rev-vdW-DF2 run on cyclo[CCCHCHCHCH] adsorbed on Ru(10-11) finished: minimum bond length from adsorbed-species carbon to surface ruthenium = 2.08 Å, longest C-C bond length in the adsorbate = 1.47 Å